Computed values

Within PET-OMAD-S+D3(BJ) (machine-learned potential), rhombohedral BaCl6KRbSr in R3 is found to have a shear modulus (Hill average) of 9.32 GPa, a Young's modulus (Hill average) of 24.52 GPa, an elastic constant C11 of 36.92 GPa, an elastic constant C12 of 24.72 GPa, an elastic constant C13 of 13.91 GPa and an elastic constant C33 of 27.03 GPa. rhombohedral As5In7PSb in R3m was studied in PET-OMat-S (machine-learned potential), where its shear modulus (Hill average) equals 23.63 GPa, its Young's modulus (Hill average) equals 60.74 GPa, its elastic constant C11 equals 82.68 GPa, its elastic constant C12 equals 31.43 GPa, its elastic constant C13 equals 26.41 GPa and its elastic constant C33 equals 90.96 GPa. rhombohedral AuC4N4Rb3 in R3c was studied in PET-OMat-S (machine-learned potential), where its shear modulus (Hill average) equals 3.88 GPa, its Young's modulus (Hill average) equals 10.82 GPa, its elastic constant C11 equals 24.65 GPa, its elastic constant C12 equals 18.71 GPa, its elastic constant C13 equals 11.82 GPa and its elastic constant C33 equals 21.48 GPa. Within PET-OMAD-S (machine-learned potential), orthorhombic AgSTl in Pnma is found to have a shear modulus (Hill average) of 12.52 GPa, a Young's modulus (Hill average) of 33.01 GPa, a Poisson's ratio (Hill average) of 0.318, a longitudinal speed of sound in a polycrystal of 2.370 km/s, a transverse speed of sound in a polycrystal of 1.224 km/s and an elastic Debye temperature of 143.9 K. hexagonal CdMoN2 in P63mc was studied in PET-OMat-S (machine-learned potential), where its shear modulus (Hill average) equals 74.51 GPa, its Young's modulus (Hill average) equals 195.0 GPa, its elastic constant C11 equals 330.6 GPa, its elastic constant C12 equals 148.0 GPa, its elastic constant C13 equals 69.35 GPa and its elastic constant C33 equals 304.9 GPa. orthorhombic CSi5Sn2 in Cmm2 was studied in PET-OMat-S (machine-learned potential), where its shear modulus (Hill average) equals 44.07 GPa, its Young's modulus (Hill average) equals 112.0 GPa, its Poisson's ratio (Hill average) equals 0.271, its Vickers hardness (empirical estimate) equals 6.654 GPa, its longitudinal speed of sound in a polycrystal equals 5.992 km/s and its transverse speed of sound in a polycrystal equals 3.361 km/s. Within PET-OMat-S (machine-learned potential), monoclinic Al3CoY2 in Cm is found to have a shear modulus (Hill average) of 28.87 GPa, a Young's modulus (Hill average) of 77.26 GPa, a Poisson's ratio (Hill average) of 0.338, a longitudinal speed of sound in a polycrystal of 5.168 km/s, a transverse speed of sound in a polycrystal of 2.555 km/s and an elastic Debye temperature of 315.2 K. FeRuGa6 in Pmn21 was studied in PET-OMat-S+D3(BJ) (machine-learned potential), where its shear modulus (Hill average) equals 62.75 GPa, its Young's modulus (Hill average) equals 158.3 GPa, its highest zone-centre vibration of the computed cell equals 335.7 cm⁻¹, its energy of mixing from FeGa3 and RuGa3 in the P42/mnm structure equals 7.996 meV/atom, its Poisson's ratio (Hill average) equals 0.261 and its longitudinal speed of sound in a polycrystal equals 5.192 km/s. orthorhombic BeCd3SeTe3 in Pmm2 was studied in PET-OMAD-S (machine-learned potential), where its shear modulus (Hill average) equals 16.88 GPa, its Young's modulus (Hill average) equals 45.16 GPa, its Poisson's ratio (Hill average) equals 0.338, its longitudinal speed of sound in a polycrystal equals 3.471 km/s, its transverse speed of sound in a polycrystal equals 1.718 km/s and its elastic Debye temperature equals 186.2 K. Within GFN1-xTB (tight binding), Ga4BP5 in I-4 is found to have a shear modulus (Hill average) of 44.45 GPa, a Young's modulus (Hill average) of 111.5 GPa, an elastic constant C11 of 126.1 GPa, an elastic constant C12 of 44.59 GPa, an elastic constant C13 of 53.96 GPa and an elastic constant C33 of 121.4 GPa. trigonal LiS2Y in P-3m1 was studied in PET-OMAD-S (machine-learned potential), where its shear modulus (Hill average) equals 26.05 GPa, its Young's modulus (Hill average) equals 65.85 GPa, its elastic constant C11 equals 114.3 GPa, its elastic constant C12 equals 35.22 GPa, its elastic constant C13 equals 10.33 GPa and its elastic constant C33 equals 87.43 GPa. Within PET-OMat-S (machine-learned potential), tetragonal AlGe2LaTi in I-4m2 is found to have a shear modulus (Hill average) of 43.33 GPa, a Young's modulus (Hill average) of 110.7 GPa, an elastic constant C11 of 133.0 GPa, an elastic constant C12 of 71.49 GPa, an elastic constant C13 of 55.84 GPa and an elastic constant C33 of 119.1 GPa. trigonal CN3NbV3 in P3m1 was studied in PET-OMat-S (machine-learned potential), where its shear modulus (Hill average) equals 217.9 GPa, its Young's modulus (Hill average) equals 534.1 GPa, its elastic constant C11 equals 615.3 GPa, its elastic constant C12 equals 157.8 GPa, its elastic constant C13 equals 148.0 GPa and its elastic constant C33 equals 796.2 GPa. Within PET-MAD-S 1.6 (machine-learned potential), rhombohedral GaO3Y in R32 is found to have a shear modulus (Hill average) of 71.00 GPa, a Young's modulus (Hill average) of 187.4 GPa, an elastic constant C11 of 300.4 GPa, an elastic constant C12 of 145.4 GPa, an elastic constant C13 of 116.2 GPa and an elastic constant C33 of 227.0 GPa. Within PET-OMat-S (machine-learned potential), orthorhombic AlGa3InP5 in Imm2 is found to have a shear modulus (Hill average) of 43.78 GPa, a Young's modulus (Hill average) of 109.6 GPa, a Poisson's ratio (Hill average) of 0.251, a Vickers hardness (empirical estimate) of 6.611 GPa, a longitudinal speed of sound in a polycrystal of 5.863 km/s and a transverse speed of sound in a polycrystal of 3.380 km/s. trigonal S4TeZn5 in P3m1 was studied in MACE-MPA-0 (machine-learned potential), where its shear modulus (Hill average) equals 25.54 GPa, its Young's modulus (Hill average) equals 67.08 GPa, its elastic constant C11 equals 94.17 GPa, its elastic constant C12 equals 45.19 GPa, its elastic constant C13 equals 35.60 GPa and its elastic constant C33 equals 118.6 GPa.